Computed values

amorphous InGaZnO4 (cooled at 3 K/ps), O atom (neighbours In at 2.08 Å (which has 5 O), In at 2.10 Å (4 O), In at 2.17 Å (6 O); 2.85 Å from the defect) at an O vacancy (charge 0; the missing O was bonded to 1 In, 1 Ga and 2 Zn; nearest metals Ga at 1.7 Å, Zn at 1.7 Å, In at 2.6 Å, Zn at 2.8 Å and Ga at 3.7 Å), 1 eV broadening, energy scale calibrated to ZnO's measured peak by r²SCAN with a full core hole (remark: such values missed their lab check; a learned potential made the glass) -> onset of the O K-edge absorption (where the cross-section reaches 0.25 Mb) 531.04 eV, centroid of the O K-edge absorption (over 528 to 548 eV) 538.04 eV, peak energy of the O K-edge absorption (1st of 4 peaks) 532.9 eV, peak energy of the O K-edge absorption (2nd of 4 peaks) 535.3 eV, peak energy of the O K-edge absorption (3rd of 4 peaks) 538.7 eV, peak energy of the O K-edge absorption (4th of 4 peaks) 546.6 eV
a-Ga-Zn-O (cation ratio Ga:Zn = 1:5), O atom (neighbours Ga at 1.85 Å (which has 4 O), Zn at 1.94 Å (4 O), Zn at 1.99 Å (4 O); 2.36 Å from the defect) at an O vacancy (charge +2; the missing O was bonded to 1 Ga and 2 Zn; nearest metals Zn at 2.0 Å, Zn at 2.7 Å, Ga at 2.7 Å, Zn at 2.8 Å and Zn at 3.0 Å), convolved with a 1 eV broadening function, energies calibrated on the observed peak of ZnO by LAK with a full core hole on r²SCAN geometries (remark: such values missed their lab check; a learned potential made the glass; includes a lasting rearrangement of the glass) -> onset of the O K-edge absorption (where the cross-section reaches 0.25 Mb) 531.51 eV, centroid of the O K-edge absorption (over 528 to 548 eV) 538.68 eV, peak energy of the O K-edge absorption (1st of 4 peaks) 534.5 eV, peak energy of the O K-edge absorption (2nd of 4 peaks) 536.6 eV, peak energy of the O K-edge absorption (3rd of 4 peaks) 538.6 eV, peak energy of the O K-edge absorption (4th of 4 peaks) 540.9 eV
amorphous 1:4:1 indium-gallium-zinc oxide, O atom (neighbours Ga at 1.85 Å (which has 4 O), Ga at 1.91 Å (5 O), Ga at 2.05 Å (5 O); 2.34 Å from the defect) at an O vacancy (charge +2; the missing O was bonded to 1 In and 2 Ga; nearest metals Ga at 2.1 Å, Ga at 2.3 Å, Ga at 2.5 Å, In at 2.9 Å and Ga at 2.9 Å), convolved with a 1 eV broadening function, energies calibrated on the observed peak of ZnO by LAK with a full core hole on r²SCAN geometries (remark: such values missed their lab check; a learned potential made the glass) -> onset of the O K-edge absorption (where the cross-section reaches 0.25 Mb) 532.25 eV, centroid of the O K-edge absorption (over 528 to 548 eV) 538.76 eV, peak energy of the O K-edge absorption (1st of 3 peaks) 534.2 eV, peak energy of the O K-edge absorption (2nd of 3 peaks) 538.1 eV, peak energy of the O K-edge absorption (3rd of 3 peaks) 540.4 eV
a-In-Ga-O (cation ratio In:Ga = 2:1), O atom (neighbours Ga at 1.92 Å (which has 4 O), Ga at 1.93 Å (6 O), In at 2.23 Å (4 O), In at 2.62 Å (7 O); 2.34 Å from the defect) at an O vacancy (charge 0; the missing O was bonded to 2 In and 1 Ga; nearest metals In at 1.5 Å, In at 1.8 Å, Ga at 1.9 Å, Ga at 3.5 Å and In at 3.6 Å), convolved with a 1 eV broadening function, energies calibrated on the observed peak of ZnO by r²SCAN with a full core hole (remark: such values missed their lab check; a learned potential made the glass) -> onset of the O K-edge absorption (where the cross-section reaches 0.25 Mb) 531.82 eV, centroid of the O K-edge absorption (over 528 to 548 eV) 538.66 eV, peak energy of the O K-edge absorption (1st of 3 peaks) 534.1 eV, peak energy of the O K-edge absorption (2nd of 3 peaks) 538.8 eV, peak energy of the O K-edge absorption (3rd of 3 peaks) 544.6 eV
amorphous Ga-Zn oxide (Ga:Zn = 5:1), random O atom, defect-free by r²SCAN with half a core hole (remark: such values missed their lab check; a learned potential made the glass) -> onset of the O K-edge absorption (where the cross-section reaches 0.25 Mb, with 1 eV broadening, calibrated to ZnO's measured peak, mean over 64 sites) 532.83 eV, onset of the O K-edge absorption (where the cross-section reaches 0.25 Mb, with 1 eV broadening, calibrated to ZnO's measured peak, lowest of 64 sites) 531.73 eV, onset of the O K-edge absorption (where the cross-section reaches 0.25 Mb, with 1 eV broadening, calibrated to ZnO's measured peak, highest of 64 sites) 533.76 eV, scatter (1σ) of the onset of the O K-edge absorption (over 64 sites) 0.44 eV, onset of the O K-edge absorption (where the cross-section reaches 0.25 Mb, with 1 eV broadening, calibrated to ZnO's measured peak, mean over the 27 sites where it's bonded to 2 Ga and 1 Zn) 532.63 eV, onset of the O K-edge absorption (where the cross-section reaches 0.25 Mb, with 1 eV broadening, calibrated to ZnO's measured peak, mean over the 26 sites where it's bonded to 3 Ga) 533.06 eV
a-In-Zn-O (cation ratio In:Zn = 2:1), O atom (neighbours Zn at 2.07 Å (which has 4 O), In at 2.14 Å (6 O), In at 2.18 Å (5 O), In at 2.25 Å (5 O)), defect-free, melt-quenched sample 3, broadened by 1 eV, energy scale aligned to the experimental peak of ZnO by r²SCAN with a full core hole (remark: such values missed their lab check; a learned potential made the glass) -> onset of the O K-edge absorption (where the cross-section reaches 0.25 Mb) 531.55 eV, centroid of the O K-edge absorption (over 528 to 548 eV) 538.47 eV, peak energy of the O K-edge absorption (1st of 3 peaks) 533.5 eV, peak energy of the O K-edge absorption (2nd of 3 peaks) 540.3 eV, peak energy of the O K-edge absorption (3rd of 3 peaks) 544.3 eV
amorphous In-Ga-Zn oxide (In:Ga:Zn = 3:2:1), O atom (neighbours Ga at 1.84 Å (which has 5 O), In at 2.03 Å (5 O), In at 2.15 Å (6 O)), defect-free, quenched sample 4, 1 eV broadening, energy scale calibrated to ZnO's measured peak by r²SCAN with a full core hole (remark: such values missed their lab check; a learned potential made the glass) -> onset of the O K-edge absorption (where the cross-section reaches 0.25 Mb) 532.13 eV, centroid of the O K-edge absorption (over 528 to 548 eV) 538.43 eV, peak energy of the O K-edge absorption (1st of 2 peaks) 533.9 eV, peak energy of the O K-edge absorption (2nd of 2 peaks) 536.8 eV
a-In-Zn-O (cation ratio In:Zn = 1:5), O atom (neighbours Zn at 1.91 Å (which has 3 O), Zn at 2.07 Å (4 O), Zn at 2.14 Å (4 O), In at 2.14 Å (5 O); 2.35 Å from the defect) at an O vacancy (charge +2; the missing O was bonded to 1 In and 3 Zn; nearest metals Zn at 1.7 Å, Zn at 1.9 Å, Zn at 2.5 Å, In at 2.7 Å and Zn at 3.3 Å), convolved with a 1 eV broadening function, energies calibrated on the observed peak of ZnO by r²SCAN with half a core hole (remark: such values missed their lab check; a learned potential made the glass; includes a lasting rearrangement of the glass) -> onset of the O K-edge absorption (where the cross-section reaches 0.25 Mb) 531.59 eV, centroid of the O K-edge absorption (over 528 to 548 eV) 538.39 eV, peak energy of the O K-edge absorption (1st of 3 peaks) 533.5 eV, peak energy of the O K-edge absorption (2nd of 3 peaks) 535.1 eV, peak energy of the O K-edge absorption (3rd of 3 peaks) 543.8 eV
amorphous 3:1:1 indium-gallium-zinc oxide, O atom (neighbours Ga at 1.82 Å (which has 4 O), In at 2.08 Å (6 O), In at 2.13 Å (5 O)), defect-free, melt-quenched sample 6, broadened by 1 eV, energy scale aligned to the experimental peak of ZnO by r²SCAN with a full core hole (remark: such values missed their lab check; a learned potential made the glass) -> onset of the O K-edge absorption (where the cross-section reaches 0.25 Mb) 532.01 eV, centroid of the O K-edge absorption (over 528 to 548 eV) 538.51 eV, peak energy of the O K-edge absorption (1st of 4 peaks) 533.8 eV, peak energy of the O K-edge absorption (2nd of 4 peaks) 536.0 eV, peak energy of the O K-edge absorption (3rd of 4 peaks) 538.2 eV, peak energy of the O K-edge absorption (4th of 4 peaks) 541.3 eV
a-In-Ga-O (cation ratio In:Ga = 1:2), O atom (neighbours Ga at 2.03 Å (which has 5 O), In at 2.08 Å (5 O), In at 2.11 Å (6 O), Ga at 2.12 Å (6 O)), defect-free, melt-quenched sample 2, broadened by 1 eV, energy scale aligned to the experimental peak of ZnO by r²SCAN with half a core hole (remark: such values missed their lab check; a learned potential made the glass) -> onset of the O K-edge absorption (where the cross-section reaches 0.25 Mb) 531.57 eV, centroid of the O K-edge absorption (over 528 to 548 eV) 539.32 eV, peak energy of the O K-edge absorption (1st of 2 peaks) 535.4 eV, peak energy of the O K-edge absorption (2nd of 2 peaks) 541.1 eV
a-In-Zn-O (cation ratio In:Zn = 5:1), O atom (neighbours In at 2.07 Å (which has 5 O), In at 2.13 Å (5 O), In at 2.13 Å (5 O), In at 2.22 Å (5 O)), defect-free, melt-quenched sample 7, broadened by 1 eV, energy scale aligned to the experimental peak of ZnO by r²SCAN with half a core hole (remark: such values missed their lab check; a learned potential made the glass) -> onset of the O K-edge absorption (where the cross-section reaches 0.25 Mb) 531.71 eV, centroid of the O K-edge absorption (over 528 to 548 eV) 538.83 eV, peak energy of the O K-edge absorption (1st of 3 peaks) 533.7 eV, peak energy of the O K-edge absorption (2nd of 3 peaks) 537.8 eV, peak energy of the O K-edge absorption (3rd of 3 peaks) 541.6 eV
amorphous Ga-Zn oxide (Ga:Zn = 2:1), O atom (neighbours Ga at 1.80 Å (which has 4 O), Ga at 1.90 Å (6 O), Zn at 1.99 Å (4 O)), defect-free, quenched sample 2, 1 eV broadening, energy scale calibrated to ZnO's measured peak by r²SCAN with a full core hole (remark: such values missed their lab check; a learned potential made the glass) -> onset of the O K-edge absorption (where the cross-section reaches 0.25 Mb) 532.49 eV, centroid of the O K-edge absorption (over 528 to 548 eV) 538.59 eV, peak energy of the O K-edge absorption (1st of 2 peaks) 534.9 eV, peak energy of the O K-edge absorption (2nd of 2 peaks) 538.9 eV
a-In-Ga-O (cation ratio In:Ga = 1:1), O atom (neighbours Ga at 1.87 Å (which has 4 O), In at 2.00 Å (4 O), In at 2.25 Å (5 O); 2.16 Å from the defect) at an O vacancy (charge +2; the missing O was bonded to 3 In and 1 Ga; nearest metals In at 2.3 Å, Ga at 2.4 Å, In at 2.6 Å, In at 2.8 Å and In at 3.8 Å), convolved with a 1 eV broadening function, energies calibrated on the observed peak of ZnO by LAK with a full core hole on r²SCAN geometries (remark: such values missed their lab check; a learned potential made the glass) -> onset of the O K-edge absorption (where the cross-section reaches 0.25 Mb) 530.40 eV, centroid of the O K-edge absorption (over 528 to 548 eV) 538.18 eV, peak energy of the O K-edge absorption (1st of 5 peaks) 530.7 eV, peak energy of the O K-edge absorption (2nd of 5 peaks) 533.0 eV, peak energy of the O K-edge absorption (3rd of 5 peaks) 534.9 eV, peak energy of the O K-edge absorption (4th of 5 peaks) 539.5 eV
a-Ga-Zn-O (cation ratio Ga:Zn = 1:1), O atom (neighbours Ga at 1.83 Å (which has 4 O), Ga at 1.90 Å (4 O), Ga at 1.93 Å (5 O)), defect-free, melt-quenched sample 7, broadened by 1 eV, energy scale aligned to the experimental peak of ZnO by r²SCAN with half a core hole (remark: such values missed their lab check; a learned potential made the glass) -> onset of the O K-edge absorption (where the cross-section reaches 0.25 Mb) 533.11 eV, centroid of the O K-edge absorption (over 528 to 548 eV) 539.19 eV, peak energy of the O K-edge absorption (1st of 2 peaks) 536.5 eV, peak energy of the O K-edge absorption (2nd of 2 peaks) 542.4 eV
amorphous 1:3:6 indium-gallium-zinc oxide, O atom (neighbours Ga at 1.90 Å (which has 4 O), Zn at 2.02 Å (4 O), In at 2.10 Å (5 O), Zn at 2.41 Å (5 O); 2.47 Å from the defect) at an O vacancy (charge 0; the missing O was bonded to 1 In, 1 Ga and 2 Zn; nearest metals Zn at 1.6 Å, Zn at 1.7 Å, In at 2.2 Å, Ga at 2.4 Å and Zn at 2.8 Å), convolved with a 1 eV broadening function, energies calibrated on the observed peak of ZnO by r²SCAN with a full core hole (remark: such values missed their lab check; a learned potential made the glass) -> onset of the O K-edge absorption (where the cross-section reaches 0.25 Mb) 531.46 eV, centroid of the O K-edge absorption (over 528 to 548 eV) 538.52 eV, peak energy of the O K-edge absorption (1st of 2 peaks) 533.8 eV, peak energy of the O K-edge absorption (2nd of 2 peaks) 539.9 eV